First-principles data

CrTmB4 in Pbam, orthorhombic / Boltzmann equation in r²SCAN (remark: without scattering by electrons or spins; metallic, and in good metals electrons carry most of the heat; the lattice part leaves out scattering by electrons, so may be too high) / highest-to-lowest directional ratio of lattice thermal conductivity κl at 300 K obtained by solving the BTE with r2SCAN force constants 1.29 / lowest directional κL at 300 K (r2SCAN, phonon BTE) 42.40 W/(m K) / r2SCAN direction-averaged lattice thermal conductivity κL at 300 K 47.5 W/(m K)
defect chalcopyrite Al2ZnTe4 / Boltzmann equation in r²SCAN+rVV10 / highest-to-lowest directional ratio of lattice thermal conductivity κl at 300 K obtained by solving the BTE with r2SCAN force constants 1.07 / lowest directional κL at 300 K (r2SCAN, phonon BTE) 6.11 W/(m K) / r2SCAN+vdW average phonon linewidth-to-frequency ratio at 300 K 0.7 % / average lattice thermal conductivity at 300 K from the Boltzmann transport equation with r2SCAN 6.25 W/(m K)
Sc2PbS in R3m / Boltzmann equation in r²SCAN (remark: without scattering by electrons; metallic, and in good metals electrons carry most of the heat; the lattice part leaves out scattering by electrons, so may be too high) / highest-to-lowest directional ratio of lattice thermal conductivity κl at 300 K obtained by solving the BTE with r2SCAN force constants 1.36 / lowest directional κL at 300 K (r2SCAN, phonon BTE) 3.30 W/(m K) / average lattice thermal conductivity at 300 K from the Boltzmann transport equation with r2SCAN 4.09 W/(m K)
AgCuHgGeSe4 in I-4 / Boltzmann equation in r²SCAN+rVV10 (remark: without scattering by electrons) / highest-to-lowest directional ratio of lattice thermal conductivity κl at 300 K obtained by solving the BTE with r2SCAN force constants 1.24 / lowest directional κL at 300 K (r2SCAN, phonon BTE) 0.51 W/(m K) / average lattice thermal conductivity at 300 K (r2SCAN+rVV10) 0.60 W/(m K)
PbCu2CdSeS3 in Cm / Boltzmann equation in r²SCAN (remark: without scattering by electrons; metallic, and in good metals electrons carry most of the heat; the lattice part leaves out scattering by electrons, so may be too high) / highest-to-lowest directional ratio of lattice thermal conductivity κl at 300 K obtained by solving the BTE with r2SCAN force constants 1.51 / lowest directional κL at 300 K (r2SCAN, phonon BTE) 3.52 W/(m K) / r2SCAN direction-averaged lattice thermal conductivity κL at 300 K 4.5 W/(m K)
defect chalcopyrite Ga2CoS4 / Boltzmann equation in r²SCAN+rVV10 (remark: without scattering by spins) / highest-to-lowest directional ratio of lattice thermal conductivity κl at 300 K obtained by solving the BTE with r2SCAN force constants 1.27 / lowest directional κL at 300 K (r2SCAN, phonon BTE) 14.78 W/(m K) / average lattice thermal conductivity at 300 K (r2SCAN+rVV10) 16.09 W/(m K)
Mg3Se2S in Cc, monoclinic / Boltzmann equation in r²SCAN / highest-to-lowest directional ratio of lattice thermal conductivity κl at 300 K obtained by solving the BTE with r2SCAN force constants 1.22 / lowest directional κL at 300 K (r2SCAN, phonon BTE) 11.61 W/(m K) / ⟨Γ/ω⟩ (phonon BTE, r2SCAN, 300 K) 0.74 % / r2SCAN direction-averaged lattice thermal conductivity κL at 300 K 12.8 W/(m K)
AlTe in P63/mmc, hexagonal / Boltzmann equation in r²SCAN+rVV10 / highest-to-lowest directional ratio of lattice thermal conductivity κl at 300 K obtained by solving the BTE with r2SCAN force constants 13.74 / lowest directional κL at 300 K (r2SCAN, phonon BTE) 1.77 W/(m K) / r2SCAN+vdW average phonon linewidth-to-frequency ratio at 300 K 0.5 % / average lattice thermal conductivity at 300 K from the Boltzmann transport equation with r2SCAN 16.78 W/(m K)